the cleavage of the Si–N bond of the silicon nitride cluster model Si(NH2)2(OH)-NHSiH3 by H3PO4 in aqueous solution (4 extra explicit H2O, [etchant] = 1 M, associative pathway) was studied in PBE0-D3(BJ)/SMD//B3LYP-D4 (remark: this method missed its lab check; the vibrations don't confirm a saddle), where its ΔG of TS1 for Si-O bond formation at 25 °C with respect to the separate reactants equals -3.2 kJ mol⁻¹.
Within rev-vdW-DF2//r²SCAN+rVV10, the reaction 1/2 H2(g) → H(surface) on niobium (110) surface, bare before adsorption, with 9.8 × 10¹⁴ H atoms/cm² adsorbed (surface area of 0.92 nm² per cell) (remark: r2SCAN+rVV10 missed its lab check) is found to have a coverage-averaged reaction energy, 0 → this coverage of -0.93 eV and a coverage-averaged reaction energy, 6.5 nm⁻² → this coverage of -0.88 eV.
Within ωB97M-V/SMD//B3LYP-D4 with no outer waters, the uncharged aqueous species [Ba(C2H6O7P2)(H2O)7] (tricapped trigonal prismatic, singlet, ligand bound by 2 phosphoryl O, protonated at alcohol O and phosphoryl O ×2; ligand, in any protonation state: 1-hydroxyethane-1,1-diphosphonate) is found to have an E_HOMO of -9.739 eV, an E(LUMO) (may correspond to a diffuse state) of 0.319 eV, a gas-to-solution transfer energy (continuum solvent model) of -361.3 kJ mol⁻¹ and a μ of 26.94 D.
Within HSE06, a Pd atom occupying a Ti lattice site (PdTi) in rhombohedral BaTiO3 in R3m, no. 160 (remark: this charge state isn't settled) is found to have a nearest-neighbor Pd-O distance (charge state -3) of 2.19 Å and a displacement of Pd from the lattice site in charge state -3 of 0.11 Å.
Within DD-PBE0 on HSE06 geometries, Cd on Si's site in α-quartz SiO2 in P3221 (charge -1, spin 1/2, about C1 symmetry) is found to have a spin population summed over all Cd atoms of 0.00 electrons, a spin population summed over all O atoms of 1.00 electrons and a spin population summed over all Si atoms of 0.00 electrons.
An ordered monolayer of C6H6O (R-OH → RO* + ½ H2, R = phenyl) on pristine Ni(111) (2-molecule cell, 4.81 molecules/nm²) was studied in r²SCAN+rVV10 on rev-vdW-DF2 geometries (remark: this kind of calculation missed its lab check; such changes were mostly too negative), where its overlayer-induced change in work function ΔW equals -1.17 eV.
Within r²SCAN on r²SCAN+rVV10 geometries, 2H-phase MoSe2 (P63/mmc) with 1% F-for-Se substitution (dopant concentration 3.2×10²⁰ cm⁻³) (no SOC, bulk layered, periodic neutral dopants at the undoped r2SCAN+rVV10 lattice constants, m site) (remark: not checked against measurements; another form is close in energy, and other methods may prefer it; one dopant per cell can't show mixed charge states) is found to have a host-band free-carrier count per dopant of 0.00.
Within PBEsol on HSE06 geometries, an Os atom occupying an In lattice site (OsIn) in bixbyite In2O3 (charge +2, spin 3/2, on the In site with 6 O at a mean 2.18 Å, about S6 symmetry, nucleus: In with 6 O at 2.11 to 2.24 Å, 3.86 Å from the atom with the most spin, mean of 6 alike) (remark: the isotropic part lacks core polarization) is found to have an A_iso(¹¹⁵In) of 12.2 MHz and a b(¹¹⁵In) (A∥ = a + 2b) of 0.87 MHz.
Within RPBE on rescaled rev-vdW-DF2 geometries, N diffusion into the W(110) surface (10.5 N/nm² adlayer (6/cell), weakest-bound atom, subsurface ≤ 2.15 Å deep → 2.15–4.3 Å deep, most stable site of each range, rest on the surface) (remark: not checked against measurements) is found to have an overall barrier height excluding zero-point energy of 2.00 eV.
Co(acac)3 adsorbed on Si-terminated CoSi2(111) precovered with 16.1 Si per nm² (1.49 nm² cell, acac: acetylacetonate) was studied in rev-vdW-DF2, where its nearest-neighbour C_ads–Si_surf distance equals 2.02 Å, its nearest-neighbour O_ads–Si_surf distance equals 1.68 Å, its longest C-C bond length in the adsorbate equals 1.54 Å, its longest Co-O bond length in the adsorbate equals 2.15 Å and its longest C-O bond length in the adsorbate equals 1.46 Å.
Within HSE06 ΔSCF on r²SCAN geometries, an O atom (of a hydroxyl; neighbours Zn at 2.11 Å (which has 4 O), In at 2.35 Å (6 O), In at 2.44 Å (6 O); H at 0.972 Å; 0.97 Å from the defect) at interstitial H (charge +1; as a hydroxyl; nearest metals Zn at 2.4 Å, In at 2.8 Å, In at 2.8 Å, In at 2.9 Å and In at 3.2 Å) in amorphous InZnO_x (In/Zn = 2/1) (remark: a learned potential made the glass; without the cell's charged background, about 0.2 eV higher per unit of positive charge) is found to have a XPS chemical shift ΔEb of the O 1s level relative to its mean in the defect-free film of 1.91 eV.
The complex formed by a Li interstitial and a C atom occupying an O lattice site (Li_i–C_O) in β-Ga2O3 (charge 0, spin 1/2, on the O site with 4 Ga at a mean 2.01 Å, about C1 symmetry, nucleus: C with 4 Ga at 1.92 to 2.23 Å and 1 Li at 2.17 Å, part of the defect and with the most spin) was studied in HSE06 (remark: this charge is never the stable one), where its ¹³C hyperfine A-tensor eigenvalue closest to zero equals -14.4 MHz, its principal ¹³C hyperfine coupling constant of intermediate magnitude equals -15.1 MHz, its ¹³C hyperfine tensor eigenvalue with the largest absolute value equals 163 MHz and its core polarisation term of the ¹³C isotropic HFCC equals -67.7 MHz.
a Σ5 (310)[001] symmetric tilt boundary in fcc Cu containing interstitial B (one B atom per 0.20 nm² of GB area, tension normal to the GB at 0 K, lateral lattice parameters fixed, 40-site bicrystal, minimum width 3.6 Å, GB spacing 12 Å) was studied in PBEsol (remark: not checked against measurements; usually a few % past an instability), where its highest normal stress reached in ideal tensile deformation equals 20.2 GPa.
Within ωB97M-V/C-PCM//B3LYP-D4, the aqueous Si(OH)F2-GeH3 + F⁻ reaction (Si–Ge cleavage, SiGe cluster model) (3 extra explicit H2O, [etchant] = 1 M, associative pathway) (remark: this method missed its lab check; in ωB97M-V/SMD it lies below a neighboring minimum, so is no barrier from that side) is found to have a ΔG of TS1 for Si-F bond formation at 25 °C with respect to the separate reactants of 12.8 kJ mol⁻¹, a Gibbs energy ΔG of transition state 3 (hydrogen transfer step) with respect to infinitely separated reactants at 25 °C of 11.8 kJ mol⁻¹ and a relative Gibbs energy of TS4 (hydrogen transfer, 25 °C, separated reactants taken as zero) of 21.0 kJ mol⁻¹.
Within PBEsol, polar orthorhombic (Pca21) Hf0.5Zr0.5O2 with S on 6.25% of the anion sites (no applied stress, one quasirandom Hf16Zr16O60S4 supercell, single-domain homogeneous reversal, Pbcm-mediated, O crossing from one side of the cation planes to the other) (remark: not checked against measurements) is found to have a polarization switching barrier of 70.5 meV per formula unit, an energy difference between the reversed and initial states at fixed dopant positions of 1.5 meV per formula unit and a Ps = ΔP/2 along the c axis of 53.6 μC/cm2.
Within harmonic transition-state theory on rev-vdW-DF2, the decomposition of SiI3* into SiI2* and I* over Si/Ti-terminated TiSi2(131) in the C54 phase (lattice constants ordered a < b < c) (remark: this method missed its lab check on barriers) is found to have a log10 of the forward rate coefficient in s⁻¹ at 200 °C of 12.1, a log10 of the forward rate coefficient in s⁻¹ at 300 °C of 12.2, a log10 of the forward rate coefficient in s⁻¹ at 400 °C of 12.2 and a log10 kb (s⁻¹ per site, unit coverages) at 300 °C of 9.1.
An O atom (bonded to 1 In and 3 Zn at 1.93 to 2.20 Å) in amorphous InZnO_x (In/Zn = 1/2) (pristine structure from quench run 7) was studied in r2SCAN (remark: such values missed their lab check; a learned potential made the glass), where its ¹⁷O quadrupole coupling constant (C_Q) equals 1.16 MHz and its EFG asymmetry parameter η equals 0.40.
Within RPBE on r²SCAN geometries, Fe_i diffusion in Ta in P4_2/mnm, no. 136 (remark: the same calculation in r2SCAN missed its lab check) is found to have a maximum saddle-point energy along the path, referenced to the guest atom on a substitutional site of 2.72 eV.
InSb (F-43m) with B on 3.12% of the In sites (4.5×10²⁰ cm⁻³) (periodic array of neutral dopants, at the undoped r2SCAN+rVV10 lattice, no spin-orbit coupling) was studied in HSE06 on r²SCAN geometries (remark: not checked against measurements), where its scattering potential of the dopant for conduction electrons (product of cell volume and r.m.s. matrix element, wave vector change 0.83 Å⁻¹, 0.74 eV from the band edge) equals 230 eV Å³.
the transition state in the aqueous cleavage of the Sc-O bond of ScF2(H2O)-OSc(OH)2(H2O) (a cluster model of Sc2O3) by OH⁻ (3 further explicit waters, etchant at 1 mol/L, hydrolysis; at this point: Sc-O breaks and H transfer) was studied in ωB97M-V/SMD//B3LYP-D4, where its Sc–O(leaving group) Wiberg bond index equals 0.13, its net atomic charge of the scandium centre from intrinsic atomic orbitals equals 1.42 e and its leaving O atom charge (IAO) equals -0.71 e.
2H-phase WSe2 (P63/mmc) with 2.08% P-for-Se substitution (dopant concentration 6.7×10²⁰ cm⁻³) (layered bulk crystal, periodic neutral dopants, pristine r2SCAN+rVV10 cell, no SOC) was studied in HSE06 on r²SCAN+rVV10 geometries (remark: this method missed its lab check), where its c-axis optical mass m*_opt (undoped host, rigid bands, same hole concentration) equals 1.18 m0 and its m*_opt ⊥ c (rigid-band model of the undoped host at the same hole density) equals 0.664 m0.
Within transition-state theory on RPBE//r²SCAN+rVV10, the etch step (*Ge)(*Si)(*SiH)Ge(OH) + H2O(g) → (*Ge)(*Si)Ge(OH)2 + *SiH2 (H2O breaking the Ge-Si dimer bond) on Si0.5Ge0.5(100)-(2×1), with one H on each dimer atom (at the Ge that starts bonded to O at 1.81, Si at 2.40, Si at 2.48 and Ge at 2.45 Å, whose 2.48 Å bond breaks, 1.22 nm² cell) (remark: r2SCAN+rVV10 missed its lab check on barriers; one random arrangement of the alloy) is found to have a log10 reaction rate (s⁻¹ per free site, from gas, 1 Torr, 25 °C) of -21.4, a log10 reaction rate (s⁻¹ per free site, from gas, 1 Torr, 250 °C) of -11.2 and a log10 reaction rate (s⁻¹ per free site, from gas, 1 Torr, 600 °C) of -5.7.
an extra Ir atom in hydrogenated amorphous silicon carbonitride (SiCN:H) with 21% H (Fermi level at mid-gap) was studied in r2SCAN (remark: not checked against measurements; the glass is a bond-switching model; the guest binds to a flaw of the glass in some cells), where its most stable charge state equals 1 e.
Within r²SCAN+rVV10//rev-vdW-DF2, the reaction Rh(hfac)(CO)2* → Rh(CO)2* + hfac* on Rh(111) precovered with 2.5 I per nm² (1.57 nm² cell, hfac: hexafluoroacetylacetonate) (remark: this method puts whole depositions too far uphill; a ligand is bound by another atom than usual; the slab's lower magnetic state isn't used) is found to have a reaction energy E_rxn, non-interacting separate adsorbates of -0.09 eV.
the P21/c monoclinic phase of Hf0.5Zr0.5O2 with Sc dopants on 6.25% of cation sites and W co-dopants on 3.12% (zero pressure, one Zr15Hf14Sc2WO64 SQS) was studied in r²SCAN+rVV10 (remark: not checked against measurements), where its relative energy with respect to the ferroelectric Pca2_1 phase equals -37.2 meV per formula unit.
A surface Al atom (bonded to F and 3 N; 1.7 Å below the adsorbate-free surface's top heavy atom) beside intact adsorbed AlMe2Cl on AlN(0001) slab with three F adatoms per four first-layer Al atoms (coverage 1.00 × 10¹⁴ cm⁻²) was studied in HSE06 ΔSCF on r²SCAN+rVV10 geometries (remark: its lab check passed, but had no case like this; the slab has an unscreened polarization field; the slab's own field lowers the top's lines by roughly 0.55 eV against the substrate's; its calibration, in a metal, may not carry over; at best metastable, as a reacted form is lower; a bond of the surface opens), where its Al 2p3/2 binding energy (referenced to the vacuum level of the adsorbate-free surface, calibrated to one measured line) equals 79.83 eV.
the reaction Mo(CH3)Cl3* + H* → MoCl3* + CH4* on Mo(111) was studied in harmonic transition-state theory on optB88-vdW//rev-vdW-DF2 (remark: the same calculation in rev-vdW-DF2 missed its lab check on barriers; only an estimate, as no saddle converged; further bonds break past the saddle), where its log10(kf/s⁻¹) at 200 °C, per site at unit coverages equals 6.0, its log10(kf/s⁻¹) at 300 °C, per site at unit coverages equals 7.4, its log10(kf/s⁻¹) at 400 °C, per site at unit coverages equals 8.4 and its log10 kb (s⁻¹ per site, unit coverages) at 300 °C equals 3.0.
Within rev-vdW-DF2, the reaction Ru(cymene)(chd)* + O* → Ru(cyclo[C(C(CH3)2)CHCHC(CH3)CHCH])(chd)* + OH* on Ru(0001) precovered with 5.0 O per nm² (1.59 nm² cell, chd: 1,3-cyclohexadiene, cymene: p-cymene) (remark: this method missed its lab check on clean surfaces' barriers) is found to have an Ea relative to separately adsorbed reactants of 1.65 eV.
Within r2SCAN, the complex formed by a P atom occupying a Si lattice site and a P atom occupying a C lattice site (PSi–PC) in 4H-SiC in P6_3mc, no. 186 (4H polytype, charge 0, Cs symmetry, atom: the defect's P, with 3 C, 1 P and 3 Si as neighbours) is found to have a single-atom spring constant k_max along the stiffest direction with all other atoms clamped of 31.0 eV/Å², a second-largest eigenvalue of the single-atom Hessian (all other atoms frozen) of 30.8 eV/Å² and an on-site IFC (softest axis, other atoms fixed) of 12.9 eV/Å².
AlH3(N(CH3)3) adsorbed on Al/Sc-terminated Al3Sc(111) precovered with 2.5 Me-amd per nm² (2.03 nm² cell, Me-amd: N,N'-dimethylacetamidinate) was studied in r²SCAN+rVV10//rev-vdW-DF2 (remark: the same calculation in rev-vdW-DF2 missed its lab check on clean surfaces; the layer rearranges into a higher form than its reference, and a lower one may exist; it may split as it lands), where its E_ads (negative if bound) equals -1.09 eV.
Within harmonic transition-state theory on rev-vdW-DF2, the reaction Al(iPr-amd)(CH3)2* → Al(CH3)2* + iPr-amd* on Al/Ni-terminated NiAl(110) (iPr-amd: N,N'-diisopropylacetamidinate) (remark: this method missed its lab check on barriers) is found to have a base-10 logarithm of the reactive sticking coefficient at 300 °C of -1.7.
The complex formed by a Si antisite on the N site and a Si antisite on the N site (SiN–SiN) in β-Si3N4 (charge -1, spin 1/2, on the N site with 3 Si at a mean 1.73 Å and the N site with 3 Si at a mean 1.73 Å, about C1 symmetry, nucleus: Si with 3 N at 1.75 to 1.81 Å and 1 Si at 2.17 Å, with the most spin) was studied in HSE06 (remark: this charge is never the stable one; the isotropic part lacks core polarization), where its isotropic hyperfine interaction with the ²⁹Si nucleus equals -85.0 MHz and its anisotropic ²⁹Si hyperfine constant b (A∥ = a + 2b) equals -18.6 MHz.